Computed values

| Formula | Symmetry | System | Method | Strain energy per atom [meV/atom] | Average of the two in-plane principal stresses (tension taken as positive) [GPa] |
|---|---|---|---|---|---|
| r-BN | R3m | (0001)-plane biaxial strain: -1.5% | GFN1-xTB (tight binding) | 14.63 | -17.48 |